Relaxed structures from a DFT study of Al on Si's site next to P on Si's site in ZrSiO4 (I41/amd)

They can include metastable forms and reference structures, such as a clean host or a free molecule. Learned potentials proposed many of the starting structures, and made any amorphous part.

A periodic cell (AlO120PSi28Zr30, charge -2), relaxed in DD-r2SCAN (25.7% exact exchange):
180
Lattice="-9.8774 3.2925 -8.9279 3.2925 9.8774 8.9279 9.8774 -3.2925 -8.9279" pbc="T T T"
O 0 1.209 -15.956
Si 0.007 0.002 -14.888
O 1.22 3.293 -14.447
O 1.218 0.013 -13.824
Zr 3.284 0.008 -13.372
Si -0.003 3.297 -13.392
O -3.288 2.002 -13.148
O 3.285 2.085 -12.958
O 0.001 2.092 -12.32
O -0.011 4.509 -12.33
Zr -0.021 0.011 -11.911
Si 3.285 3.299 -11.9
O 2.069 0.003 -11.481
O 4.492 0 -11.461
O 2.088 6.585 -11.486
O 2.07 3.307 -10.838
O 4.495 3.29 -10.833
O -4.468 3.383 -10.845
O -2.117 3.383 -10.846
Si 3.275 -0.019 -10.405
Zr -6.564 3.309 -10.422
Zr -0.021 3.305 -10.421
Si 3.295 6.586 -10.424
O 6.584 -1.222 -9.983
O -0.003 1.224 -9.99
O 6.583 1.2 -9.978
O -0.052 5.374 -9.993
O 3.272 1.206 -9.357
O 3.304 5.374 -9.36
O 3.303 7.798 -9.358
O -3.291 1.228 -9.324
O -3.298 5.328 -9.072
Si 0.002 0.007 -8.932
Si 6.584 -0.014 -8.903
Zr 3.286 3.285 -8.934
Si -0.006 6.587 -8.929
Zr -3.293 3.301 -8.785
O -7.793 3.31 -8.508
O -5.38 3.267 -8.486
O -1.208 3.267 -8.484
O 1.203 3.313 -8.512
O 5.373 3.272 -8.501
O 1.207 0.004 -7.862
O 5.357 -0.009 -7.873
O 7.813 -0.012 -7.873
O 1.225 6.568 -7.886
O 5.374 6.598 -7.868
O -1.187 6.6 -7.833
Zr 3.284 6.587 -7.453
Zr 3.305 -0.021 -7.449
Si -6.595 3.298 -7.431
Si 0.009 3.298 -7.428
Si 6.584 3.258 -7.425
Zr -3.294 6.589 -7.433
O -3.293 2.062 -6.96
O 3.253 2.081 -7.045
O 3.274 4.505 -7.043
O 3.306 8.67 -7.028
O -3.296 4.479 -6.886
O 6.579 -2.106 -6.5
O 0.011 2.083 -6.37
O -6.577 4.506 -6.365
O -0.007 4.504 -6.361
O 6.583 4.514 -6.404
O 0.01 8.641 -6.406
O 6.586 2.071 -6.345
Zr 0.011 0.005 -5.955
Si 3.273 3.29 -5.982
Zr -6.586 6.594 -5.954
Zr 6.581 6.598 -5.963
Zr 6.583 -0.107 -5.851
Si -3.292 3.257 -5.872
Zr -0.011 6.605 -5.937
O 8.693 0.017 -5.55
O 2.073 -0.002 -5.516
O 4.478 0.015 -5.549
O -4.521 6.589 -5.497
O -2.083 6.584 -5.501
O 2.08 6.598 -5.548
O 4.495 6.595 -5.541
O 4.497 3.299 -4.955
O 8.673 3.302 -4.957
O 2.075 3.298 -4.905
O -2.105 9.877 -4.876
O 2.099 9.871 -4.895
O -2.075 3.248 -4.827
O -4.512 3.25 -4.828
Si 3.298 0.006 -4.462
Zr 6.585 3.363 -4.482
Si 3.282 6.606 -4.476
Zr -0.003 9.992 -4.495
Zr 0.011 3.299 -4.445
Si -3.3 6.582 -4.449
O 6.585 1.173 -4.06
O 6.577 5.433 -4.109
O 0.009 1.213 -4.043
O 0 5.366 -4.023
O -6.587 7.802 -4.035
O 0 7.79 -4.046
O 6.572 7.819 -4.033
O -3.293 1.211 -3.395
O 3.306 1.22 -3.4
O -3.298 5.368 -3.382
O 3.25 5.402 -3.411
O 9.919 5.389 -3.414
O -3.303 7.791 -3.379
O 3.296 7.812 -3.408
Si 0.014 0.005 -2.978
Zr 3.337 3.322 -3.01
Zr 9.834 3.313 -3.009
Si -0.004 6.599 -2.981
Si 6.577 6.591 -2.986
Zr -3.276 9.884 -2.979
Zr -3.295 3.284 -2.933
O 5.305 3.469 -2.683
O 7.862 3.466 -2.685
O 1.213 3.288 -2.555
O -5.364 9.883 -2.551
P 6.585 0.979 -2.512
O -1.211 3.291 -2.531
O -1.224 9.898 -2.536
O 1.222 9.899 -2.539
O 1.226 0.01 -1.913
O -1.215 6.587 -1.907
O 1.204 6.6 -1.906
O 5.363 6.569 -1.928
O 7.796 6.571 -1.939
Al 6.583 3.141 -1.521
Si 0.012 3.295 -1.485
Zr -3.294 6.58 -1.474
Zr 3.292 6.588 -1.492
Zr 9.873 6.567 -1.506
Si -0.001 9.92 -1.494
O 3.339 2.093 -1.061
O 3.265 4.522 -1.057
O 9.899 4.5 -1.073
O -3.294 8.667 -1.056
O 3.293 8.675 -1.069
O -3.288 11.1 -1.063
O 0.011 2.082 -0.424
O 0.009 4.51 -0.428
O 6.577 4.488 -0.351
O 6.567 8.646 -0.426
O -0.005 8.689 -0.435
Zr 0.002 0.005 -0.01
Si 3.291 3.307 0.002
Zr 6.581 6.483 -0.005
Zr 0.001 6.596 -0.017
Si -3.291 9.885 -0.003
O 8.669 6.528 0.377
O 11.099 6.538 0.383
O -2.083 6.571 0.427
O 2.079 6.605 0.419
O 4.493 6.585 0.418
O 2.069 3.282 1.059
O 4.471 3.32 1.1
O -2.082 9.891 1.064
O 2.083 9.884 1.061
Si 9.879 6.529 1.437
Zr -0.013 3.298 1.487
Si 3.289 6.593 1.486
Zr 0.004 9.871 1.475
O 0.035 5.382 1.882
O 6.57 5.38 1.944
O 0.02 7.803 1.884
O 6.581 7.796 1.913
O 3.292 7.805 2.55
O 3.279 5.385 2.556
O -3.304 11.966 2.56
Si 0.02 6.589 2.946
Si 6.571 6.599 2.985
O -1.205 9.879 3.394
O 1.22 9.886 3.391
O 1.22 6.595 4.021
O 5.359 6.603 4.049
Zr 3.287 6.591 4.472
Si 0.01 9.889 4.454
O 3.298 8.671 4.887
O 6.585 8.68 5.541
O 2.096 9.888 7.01

A periodic cell (AlO120PSi28Zr30), relaxed in r2SCAN:
180
Lattice="-9.9343 3.3114 -8.9818 3.3114 9.9343 8.9818 9.9343 -3.3114 -8.9818" pbc="T T T"
O -0.009 1.209 -16.031
O 1.22 3.307 -14.535
O 1.22 -0.002 -13.883
Zr 3.322 -0.001 -13.473
Si -0.004 3.306 -13.465
O -3.312 2.026 -13.143
O 3.312 2.093 -13.045
O -0.015 2.084 -12.394
O -0.01 4.531 -12.402
Zr 0.042 0.006 -11.957
Al -3.311 3.31 -11.983
Si 3.303 3.313 -11.975
O 4.535 0.001 -11.553
O 2.087 6.625 -11.559
O 2.101 -0.002 -11.548
O 2.091 3.311 -10.901
O 4.53 3.316 -10.912
O -4.571 3.316 -10.797
O -2.052 3.315 -10.797
Si 3.323 0 -10.474
Si 3.297 6.623 -10.479
Zr -6.59 3.318 -10.448
Zr -0.033 3.317 -10.448
O 6.624 -1.218 -10.06
O 6.627 1.22 -10.058
O 0.015 1.208 -10.049
O 0.006 5.409 -10.05
O -3.311 1.164 -9.476
O 3.314 1.219 -9.406
O -3.311 5.431 -9.394
O 3.306 5.406 -9.408
O 3.308 7.838 -9.404
Si 6.625 -0.001 -8.983
Zr 3.303 3.312 -8.99
Zr -3.311 3.361 -9.015
Si 0 6.627 -8.981
O 5.404 3.332 -8.582
O -7.847 3.309 -8.54
O -5.404 3.306 -8.509
O -1.219 3.306 -8.509
O 1.221 3.311 -8.545
O 1.214 -0.007 -7.896
O 5.4 -0.001 -7.919
O 7.849 0 -7.92
O -1.218 6.626 -7.905
O 1.218 6.627 -7.906
O 5.409 6.621 -7.9
Zr 3.319 0.001 -7.477
Si -6.633 3.308 -7.464
Si 0.01 3.31 -7.465
Si 6.624 3.33 -7.512
Zr -3.313 6.631 -7.481
Zr 3.309 6.621 -7.482
O -3.308 2.088 -7.085
O 3.31 2.095 -7.063
O -3.31 4.54 -7.058
O 3.307 4.533 -7.063
O 3.306 8.711 -7.05
O 6.625 -2.103 -6.464
O 6.626 2.1 -6.472
O 0.016 2.088 -6.396
O -6.636 4.529 -6.395
O 0.016 4.531 -6.396
O 6.625 4.541 -6.433
O 0 8.714 -6.429
Zr 0.011 0 -5.978
Zr 6.623 0.009 -5.978
Si -3.306 3.308 -6.004
Si 3.308 3.314 -5.991
Zr -6.626 6.623 -5.983
Zr 0 6.623 -5.985
Zr 6.613 6.616 -5.975
Si 3.31 9.927 -5.974
O 2.091 -0.005 -5.55
O 4.518 -0.004 -5.574
O 8.729 -0.007 -5.574
O -4.531 6.632 -5.56
O -2.092 6.632 -5.561
O 2.09 6.626 -5.559
O 4.525 6.626 -5.558
O -4.524 3.301 -4.926
O -2.09 3.302 -4.925
O 2.094 3.31 -4.912
O 4.526 3.322 -4.922
O 8.72 3.333 -4.937
O -2.104 9.924 -4.886
O 2.1 9.921 -4.884
Zr -0.001 9.972 -4.567
Si 3.317 -0.003 -4.482
Zr 0.005 3.311 -4.486
Zr 6.621 3.276 -4.525
Si -3.311 6.63 -4.491
Si 3.307 6.626 -4.485
O 6.625 1.259 -4.181
O 0.001 1.215 -4.064
O 0 5.412 -4.067
O 6.62 5.407 -4.073
O -6.629 7.844 -4.069
O 6.622 7.844 -4.061
O 0.002 7.863 -4.059
O -3.311 1.219 -3.421
O 3.321 1.217 -3.415
O -3.31 5.406 -3.424
O 3.307 5.408 -3.413
O 9.934 5.402 -3.419
O -3.308 7.848 -3.414
O 3.306 7.847 -3.411
Zr -3.307 3.311 -2.999
Zr 3.319 3.305 -2.994
Zr 9.922 3.304 -2.999
Si 0.001 6.634 -3.003
Si 6.622 6.618 -2.997
Zr -3.356 9.943 -2.977
O -1.217 3.308 -2.571
O 1.22 3.309 -2.569
O 5.4 3.309 -2.57
O 7.842 3.307 -2.574
O -5.415 9.933 -2.571
O -1.181 9.942 -2.483
O 1.182 9.942 -2.482
O 1.22 -0.007 -1.917
O -1.216 6.621 -1.926
O 1.215 6.623 -1.921
O 5.403 6.625 -1.921
O 7.84 6.624 -1.926
Si 0.002 3.298 -1.499
Si 6.622 3.324 -1.506
Zr -3.319 6.622 -1.506
Zr 3.316 6.617 -1.498
Zr 9.935 6.62 -1.506
P 0 9.934 -1.5
O 3.302 2.101 -1.064
O 3.308 4.535 -1.067
O 9.931 4.529 -1.078
O -3.314 8.721 -1.078
O 3.314 8.714 -1.07
O -3.326 11.146 -1.069
O 0.001 8.748 -0.517
O 0.001 2.088 -0.42
O 0.001 4.523 -0.429
O 6.62 4.541 -0.429
O 6.623 8.715 -0.423
Si 3.307 3.317 0.007
Zr -0.002 6.576 -0.024
Zr 6.623 6.625 -0.001
Si -3.311 9.932 0.006
Si 3.312 9.929 0.009
Zr -6.615 13.24 -0.004
O 2.087 6.629 0.418
O 4.527 6.624 0.425
O 8.714 6.607 0.403
O 11.158 6.604 0.402
O -2.087 6.65 0.399
O 2.088 3.315 1.08
O 4.526 3.316 1.08
O -2.075 9.934 1.061
O 2.076 9.933 1.064
Zr -0.006 3.297 1.51
Si 3.306 6.625 1.494
Si 9.936 6.609 1.464
Zr 0 9.941 1.534
O -0.002 5.407 1.905
O 6.626 5.408 1.929
O 0.002 7.844 1.879
O 6.63 7.839 1.929
O 3.304 5.408 2.567
O 3.304 7.844 2.566
O -3.324 12.021 2.587
Si -0.001 6.632 2.973
Si 6.621 6.624 3.005
O -1.212 9.934 3.415
O 1.215 9.931 3.417
O 1.215 6.633 4.048
O 5.396 6.626 4.073
Zr 3.296 6.623 4.482
Si 0.001 9.932 4.497
O 3.312 8.714 4.913
O 6.639 8.707 5.568
Si 3.318 9.931 5.992
O 2.093 9.931 7.054

A periodic cell (AlO120PSi28Zr30, charge -2), relaxed in r2SCAN:
180
Lattice="-9.9343 3.3114 -8.9818 3.3114 9.9343 8.9818 9.9343 -3.3114 -8.9818" pbc="T T T"
O 0 1.217 -16.053
Si 0.007 0.002 -14.978
O 1.228 3.312 -14.535
O 1.226 0.013 -13.907
Zr 3.303 0.008 -13.452
Si -0.003 3.316 -13.473
O -3.308 2.016 -13.226
O 3.304 2.097 -13.036
O 0.001 2.103 -12.394
O -0.011 4.536 -12.404
Zr -0.022 0.011 -11.983
Si 3.304 3.319 -11.972
O 2.08 0.004 -11.551
O 2.1 6.623 -11.556
O 4.519 0.001 -11.531
O 2.082 3.327 -10.903
O 4.522 3.31 -10.898
O -4.496 3.398 -10.911
O -2.126 3.398 -10.912
Si 3.293 -0.019 -10.468
Zr -6.601 3.328 -10.485
Zr -0.021 3.324 -10.483
Si 3.315 6.624 -10.487
O -0.003 1.232 -10.051
O -0.052 5.404 -10.054
O 6.621 -1.23 -10.044
O 6.621 1.208 -10.039
O -3.31 1.236 -9.382
O 3.291 1.215 -9.413
O 3.323 5.405 -9.416
O 3.323 7.844 -9.414
O -3.317 5.361 -9.129
Si 0.002 0.007 -8.986
Si 6.622 -0.014 -8.958
Zr 3.305 3.305 -8.988
Si -0.006 6.625 -8.983
Zr -3.311 3.32 -8.838
O -7.839 3.329 -8.56
O 1.211 3.332 -8.564
O 5.403 3.291 -8.553
O -5.41 3.287 -8.537
O -1.216 3.287 -8.535
O 1.214 0.004 -7.909
O 5.387 -0.009 -7.919
O 7.858 -0.012 -7.92
O -1.196 6.638 -7.881
O 1.233 6.606 -7.933
O 5.404 6.636 -7.915
Zr 3.324 -0.021 -7.495
Si -6.633 3.317 -7.476
Si 0.009 3.317 -7.473
Si 6.622 3.277 -7.47
Zr -3.313 6.628 -7.475
Zr 3.303 6.625 -7.498
O 3.273 2.092 -7.088
O 3.293 4.532 -7.086
O 3.325 8.719 -7.071
O -3.312 2.074 -7.003
O -3.315 4.507 -6.929
O 6.617 -2.118 -6.538
O 0.011 2.094 -6.408
O 6.624 2.082 -6.384
O -6.615 4.533 -6.402
O -0.007 4.531 -6.399
O 6.621 4.541 -6.442
O 0.01 8.689 -6.444
Zr 0.011 0.005 -5.991
Si 3.292 3.309 -6.018
Zr -6.624 6.632 -5.99
Zr -0.011 6.643 -5.972
Zr 6.619 6.636 -5.999
Zr 6.621 -0.108 -5.89
Si -3.311 3.276 -5.908
O 2.085 -0.002 -5.551
O 4.506 0.015 -5.582
O 8.741 0.016 -5.584
O 2.092 6.635 -5.582
O 4.522 6.633 -5.574
O -4.548 6.627 -5.531
O -2.095 6.622 -5.535
O 4.524 3.319 -4.984
O 8.722 3.322 -4.985
O -4.539 3.269 -4.857
O -2.086 3.267 -4.856
O 2.086 3.317 -4.934
O -2.115 9.935 -4.906
O 2.11 9.928 -4.925
Si 3.317 0.005 -4.489
Zr 0.012 3.317 -4.471
Zr 6.623 3.382 -4.512
Si -3.319 6.62 -4.475
Si 3.301 6.643 -4.503
Zr -0.003 10.051 -4.523
O 0.009 1.221 -4.068
O 6.623 1.182 -4.088
O 6.615 5.462 -4.132
O -6.625 7.848 -4.061
O 0 7.836 -4.071
O 6.61 7.865 -4.058
O 0 5.395 -4.047
O -3.313 1.219 -3.415
O 3.325 1.227 -3.42
O -3.317 5.398 -3.402
O 3.269 5.431 -3.432
O 9.976 5.419 -3.434
O -3.322 7.837 -3.399
O 3.315 7.858 -3.427
Si 0.013 0.006 -2.996
Zr -3.315 3.303 -2.951
Zr 3.355 3.34 -3.029
Zr 9.891 3.331 -3.027
Si -0.004 6.637 -2.999
Si 6.614 6.629 -3.003
Zr -3.294 9.941 -2.997
O 5.335 3.486 -2.697
O 7.908 3.483 -2.699
O 1.22 3.307 -2.57
O -5.393 9.94 -2.567
O -1.231 9.956 -2.553
O 1.229 9.957 -2.556
P 6.623 0.987 -2.527
O -1.219 3.309 -2.547
O 1.234 0.01 -1.924
O -1.223 6.624 -1.918
O 1.212 6.638 -1.916
O 5.393 6.606 -1.939
O 7.841 6.608 -1.95
Al 6.621 3.162 -1.528
Si 0.011 3.314 -1.494
Zr -3.313 6.618 -1.483
Zr 3.31 6.626 -1.501
Zr 9.93 6.605 -1.516
Si -0.001 9.977 -1.504
O 3.359 2.105 -1.068
O 3.284 4.549 -1.064
O 9.955 4.527 -1.08
O -3.312 8.716 -1.063
O 3.311 8.724 -1.076
O -3.306 11.164 -1.07
O 0.01 2.093 -0.425
O 0.008 4.537 -0.43
O 6.615 4.516 -0.354
O -0.005 8.738 -0.438
O 6.605 8.696 -0.428
Zr 0.003 0.005 -0.01
Si 3.31 3.326 0.002
Zr 6.619 6.521 -0.004
Zr 0.001 6.633 -0.017
Si -3.31 9.942 -0.003
O -2.094 6.609 0.429
O 2.09 6.643 0.421
O 4.52 6.624 0.421
O 8.718 6.566 0.379
O 11.163 6.576 0.385
O 2.08 3.301 1.066
O 4.499 3.339 1.107
O -2.093 9.948 1.071
O 2.094 9.941 1.068
Si 9.936 6.566 1.446
Zr -0.013 3.317 1.496
Si 3.307 6.631 1.495
Zr 0.004 9.928 1.483
O 0.035 5.412 1.894
O 0.02 7.849 1.895
O 6.619 7.842 1.923
O 6.608 5.41 1.955
O 3.298 5.415 2.572
O 3.311 7.85 2.566
O -3.323 12.034 2.577
Si 0.02 6.627 2.964
Si 6.609 6.637 3.003
O -1.213 9.936 3.414
O 1.227 9.944 3.41
O 1.228 6.633 4.046
O 5.389 6.641 4.074
Zr 3.306 6.629 4.5
Si 0.01 9.946 4.481
O 3.318 8.72 4.916
O 6.623 8.728 5.574
O 2.106 9.945 7.053

A periodic cell (AlO120PSi28Zr30, charge +1, net moment 1 μB), relaxed in HSEsol:
180
Lattice="-9.8606 3.2869 -8.9047 3.2869 9.8606 8.9047 9.8606 -3.2869 -8.9047" pbc="T T T"
O -0.034 1.211 -15.89
O 1.189 3.277 -14.425
O 1.208 0.005 -13.757
Zr 3.295 0.019 -13.356
Si -0.01 3.285 -13.341
O -3.286 1.99 -13.081
O 3.286 2.086 -12.937
O -0.023 2.067 -12.281
O -0.005 4.498 -12.28
Zr 0.041 0.002 -11.854
Si 3.283 3.295 -11.867
Al -3.287 3.131 -11.828
O 2.084 0.003 -11.454
O 4.502 0.005 -11.46
O 2.074 6.576 -11.463
O 2.079 3.286 -10.795
O 4.499 3.295 -10.804
O -4.546 3.268 -10.699
O -2.027 3.271 -10.7
Si 3.298 0.003 -10.383
Zr -6.561 3.293 -10.354
Zr -0.012 3.287 -10.353
Si 3.277 6.572 -10.386
O 6.574 -1.221 -9.985
O 0.017 1.198 -9.968
O 6.579 1.205 -9.98
O 0.001 5.363 -9.971
O -3.285 1.155 -9.394
O 3.291 1.209 -9.312
O -3.289 5.383 -9.314
O 3.286 5.364 -9.316
O 3.286 7.779 -9.315
Si 6.575 -0.011 -8.921
Zr -3.286 3.337 -8.916
Zr 3.286 3.289 -8.905
Si -0.003 6.571 -8.904
O -7.793 3.298 -8.473
O 1.217 3.282 -8.476
O 5.367 3.286 -8.496
O -5.364 3.293 -8.444
O -1.209 3.277 -8.442
O 1.207 -0.01 -7.821
O 5.364 -0.015 -7.846
O 7.786 -0.016 -7.846
O -1.212 6.569 -7.831
O 1.207 6.571 -7.833
O 5.37 6.579 -7.825
Zr 3.285 0.007 -7.42
Si -6.585 3.302 -7.403
Si 0.013 3.276 -7.4
Si 6.577 3.282 -7.426
Zr -3.289 6.585 -7.415
Zr 3.282 6.573 -7.417
O -3.287 2.073 -7.034
O 3.288 2.075 -7.005
O -3.285 4.506 -7.004
O 3.292 4.498 -7.002
O 3.284 8.651 -6.998
O 6.573 -2.114 -6.426
O 6.577 2.08 -6.351
O 6.577 4.514 -6.367
O -0.002 8.629 -6.368
O 0.021 2.064 -6.334
O -6.59 4.51 -6.332
O 0.019 4.487 -6.332
Zr 6.575 -0.058 -5.994
Si -3.283 3.283 -5.95
Zr 0.013 -0.005 -5.925
Si 3.289 3.285 -5.936
Zr -6.578 6.582 -5.927
Zr -0.002 6.552 -5.935
Zr 6.564 6.606 -5.944
Si 3.281 9.855 -5.921
O 2.101 -0.011 -5.519
O 4.533 0.048 -5.487
O 8.618 0.042 -5.49
O -4.499 6.587 -5.517
O -2.077 6.581 -5.52
O 2.074 6.575 -5.519
O 4.496 6.58 -5.517
O -4.493 3.28 -4.878
O -2.073 3.273 -4.878
O 2.087 3.284 -4.856
O 4.507 3.28 -4.871
O 8.641 3.29 -4.887
O -2.083 9.842 -4.838
O 2.078 9.839 -4.835
Zr 6.572 3.391 -4.487
Zr -0.002 9.847 -4.535
Si 3.3 0.002 -4.435
Zr 0.005 3.277 -4.447
Si -3.287 6.58 -4.449
Si 3.283 6.577 -4.448
O 6.573 1.229 -4.069
O 0.011 1.201 -4.037
O -0.004 5.359 -4.037
O 6.57 5.403 -4.048
O -6.584 7.79 -4.038
O -0.001 7.789 -4.026
O 6.57 7.808 -4.041
O -3.287 1.208 -3.39
O 3.292 1.211 -3.367
O -3.286 5.365 -3.385
O 3.293 5.364 -3.38
O 9.849 5.356 -3.39
O -3.281 7.789 -3.374
O 3.278 7.788 -3.374
Zr -3.284 3.285 -2.98
Zr 3.282 3.284 -2.962
Zr 9.863 3.278 -2.968
Si -0.002 6.568 -2.971
Si 6.569 6.609 -2.966
Zr -3.331 9.864 -2.952
O -1.211 3.275 -2.556
O 1.209 3.282 -2.55
O 5.37 3.283 -2.577
O 7.774 3.278 -2.583
O -5.372 9.857 -2.555
O -1.172 9.867 -2.469
O 1.171 9.866 -2.469
O 1.209 -0.012 -1.891
O -1.208 6.565 -1.895
O 1.206 6.563 -1.896
O 5.36 6.589 -1.899
O 7.78 6.588 -1.907
Si -0.003 3.269 -1.485
Si 6.573 3.292 -1.496
Zr -3.293 6.569 -1.486
Zr 3.288 6.57 -1.484
Zr 9.861 6.563 -1.503
P -0.001 9.853 -1.486
O 3.285 2.087 -1.061
O 3.289 4.501 -1.067
O 9.85 4.486 -1.081
O 3.286 8.648 -1.068
O -3.286 8.651 -1.069
O -3.304 11.064 -1.069
O -0.001 8.678 -0.505
O 0.001 2.069 -0.406
O -0.004 4.483 -0.414
O 6.571 4.505 -0.429
O 6.572 8.652 -0.41
Si 3.286 3.295 0.008
Zr -0.003 6.525 -0.019
Zr 6.571 6.576 -0.001
Si -3.287 9.86 0.004
Si 3.287 9.853 0.009
Zr -6.572 13.139 -0.003
O 8.645 6.534 0.382
O 11.073 6.531 0.382
O -2.071 6.579 0.408
O 2.069 6.579 0.409
O 4.494 6.577 0.417
O 2.071 3.294 1.076
O 4.493 3.296 1.081
O -2.06 9.87 1.058
O 2.061 9.857 1.063
Si 9.859 6.525 1.435
Zr 0.004 3.277 1.49
Si 3.28 6.576 1.481
Zr 0.002 9.864 1.521
O -0.003 5.361 1.886
O 6.575 5.373 1.9
O -0.005 7.782 1.86
O 6.603 7.792 1.915
O 3.275 5.368 2.554
O 3.279 7.786 2.551
O -3.301 11.949 2.566
Si -0.005 6.578 2.949
Si 6.575 6.576 2.979
O -1.208 9.86 3.375
O 1.206 9.854 3.378
O 1.199 6.583 4.026
O 5.358 6.578 4.043
Zr 3.275 6.574 4.444
Si -0.002 9.857 4.453
O 3.293 8.646 4.862
O 6.597 8.641 5.525
Si 3.294 9.853 5.94
O 2.075 9.854 6.996

A periodic cell (AlO120PSi28Zr30), relaxed in HSEsol:
180
Lattice="-9.8606 3.2869 -8.9047 3.2869 9.8606 8.9047 9.8606 -3.2869 -8.9047" pbc="T T T"
O -0.009 1.2 -15.9
O 1.212 3.282 -14.417
O 1.211 -0.002 -13.757
Zr 3.297 -0.001 -13.357
Si -0.004 3.282 -13.349
O -3.288 2.012 -13.037
O 3.287 2.077 -12.939
O -0.014 2.068 -12.281
O -0.009 4.498 -12.289
Zr 0.04 0.006 -11.854
Al -3.287 3.286 -11.88
Si 3.278 3.289 -11.872
O 2.085 -0.003 -11.455
O 4.502 0.001 -11.46
O 2.07 6.576 -11.467
O 2.074 3.286 -10.8
O 4.496 3.292 -10.812
O -4.537 3.29 -10.698
O -2.037 3.289 -10.698
Si 3.298 -0.001 -10.384
Zr -6.542 3.294 -10.359
Zr -0.032 3.292 -10.359
Si 3.272 6.574 -10.388
O 6.575 -1.21 -9.98
O 0.014 1.199 -9.969
O 6.578 1.211 -9.979
O 0.006 5.369 -9.971
O -3.287 1.155 -9.389
O 3.289 1.21 -9.318
O -3.287 5.391 -9.306
O 3.282 5.365 -9.32
O 3.284 7.781 -9.316
Si 6.576 -0.001 -8.906
Zr -3.287 3.335 -8.937
Zr 3.279 3.288 -8.912
Si 0 6.578 -8.904
O -7.789 3.285 -8.473
O 1.213 3.287 -8.478
O 5.363 3.308 -8.515
O -5.363 3.281 -8.442
O -1.211 3.281 -8.441
O 1.205 -0.007 -7.821
O 5.359 -0.002 -7.845
O 7.792 0 -7.845
O -1.209 6.577 -7.831
O 1.209 6.578 -7.831
O 5.368 6.571 -7.826
Zr 3.294 0.001 -7.413
Si -6.584 3.283 -7.4
Si 0.011 3.286 -7.401
Si 6.575 3.306 -7.448
Zr -3.288 6.581 -7.418
Zr 3.284 6.572 -7.418
O -3.284 2.071 -7.032
O 3.285 2.079 -7.01
O -3.285 4.507 -7.003
O 3.282 4.5 -7.009
O 3.281 8.646 -6.995
O 6.575 -2.087 -6.403
O 6.577 2.084 -6.411
O 6.576 4.508 -6.37
O 0 8.649 -6.367
O 0.016 2.072 -6.335
O -6.587 4.496 -6.333
O 0.016 4.498 -6.334
Si -3.282 3.283 -5.952
Zr 0.011 0 -5.926
Zr 6.574 0.009 -5.927
Si 3.284 3.289 -5.939
Zr -6.577 6.574 -5.931
Zr 0 6.574 -5.934
Zr 6.565 6.567 -5.924
Si 3.285 9.853 -5.922
O 2.075 -0.006 -5.51
O 4.485 -0.004 -5.533
O 8.663 -0.007 -5.534
O -4.498 6.583 -5.519
O -2.075 6.583 -5.52
O 2.074 6.578 -5.518
O 4.492 6.577 -5.517
O -4.491 3.276 -4.877
O -2.074 3.277 -4.876
O 2.077 3.286 -4.863
O 4.492 3.298 -4.873
O 8.655 3.309 -4.888
O 2.084 9.847 -4.833
O -2.088 9.85 -4.835
Zr 6.572 3.252 -4.486
Si -3.287 6.581 -4.452
Zr -0.001 9.897 -4.527
Si 3.293 -0.004 -4.444
Zr 0.005 3.287 -4.448
Si 3.282 6.577 -4.447
O 6.576 1.249 -4.152
O 0.001 1.207 -4.035
O 0 5.371 -4.039
O 6.571 5.366 -4.045
O -6.58 7.786 -4.04
O 0.002 7.806 -4.031
O 6.573 7.786 -4.033
O -3.286 1.211 -3.385
O 3.296 1.209 -3.378
O -3.286 5.366 -3.388
O 3.282 5.367 -3.377
O 9.861 5.362 -3.383
O -3.284 7.791 -3.378
O 3.281 7.789 -3.374
Zr -3.282 3.287 -2.973
Zr 3.294 3.281 -2.969
Zr 9.849 3.279 -2.974
Si 0.001 6.585 -2.977
Si 6.572 6.568 -2.971
Zr -3.33 9.869 -2.951
O -1.209 3.283 -2.555
O 1.211 3.285 -2.554
O 5.36 3.285 -2.555
O 7.784 3.283 -2.559
O -5.374 9.86 -2.555
O -1.174 9.867 -2.466
O 1.174 9.868 -2.466
O 1.212 -0.007 -1.893
O -1.207 6.573 -1.903
O 1.207 6.574 -1.898
O 5.362 6.576 -1.898
O 7.782 6.574 -1.902
Si 0.002 3.274 -1.486
Si 6.573 3.299 -1.493
Zr -3.295 6.572 -1.493
Zr 3.292 6.568 -1.485
Zr 9.862 6.571 -1.494
P 0 9.861 -1.487
O 3.278 2.085 -1.062
O 3.283 4.502 -1.065
O 9.857 4.496 -1.076
O 3.289 8.649 -1.068
O -3.289 8.656 -1.075
O -3.301 11.064 -1.066
O 0.001 8.683 -0.508
O 0.002 2.072 -0.409
O 0.001 4.49 -0.418
O 6.571 4.508 -0.418
O 6.573 8.65 -0.412
Si 3.282 3.292 0.007
Zr -0.002 6.529 -0.024
Zr 6.573 6.576 0
Si -3.287 9.859 0.006
Si 3.288 9.856 0.009
Zr -6.567 13.142 -0.003
O -2.071 6.602 0.388
O 2.071 6.581 0.408
O 4.494 6.575 0.415
O 8.649 6.557 0.392
O 11.075 6.554 0.391
O 2.072 3.291 1.078
O 4.493 3.291 1.077
O -2.059 9.86 1.058
O 2.06 9.859 1.061
Zr -0.006 3.274 1.497
Si 3.281 6.576 1.481
Si 9.863 6.56 1.451
Zr 0 9.867 1.52
O -0.002 5.367 1.882
O 6.578 5.367 1.906
O 0.003 7.786 1.854
O 6.581 7.781 1.906
O 3.28 5.367 2.552
O 3.279 7.786 2.551
O -3.3 11.931 2.571
Si -0.001 6.583 2.947
Si 6.573 6.575 2.98
O -1.204 9.86 3.378
O 1.206 9.857 3.38
O 1.207 6.584 4.02
O 5.356 6.577 4.045
Zr 3.272 6.574 4.445
Si 0.001 9.859 4.458
O 3.288 8.649 4.864
O 6.589 8.642 5.528
Si 3.294 9.857 5.941
O 2.077 9.858 7.001
